Simulation summary

[PBE+D3(BJ)] ordered AsSbSe0.5Te2.5 (space group Pm, no. 6), +1% isotropic strain within the (001) plane: average volume per atom = 28.7 Å³/atom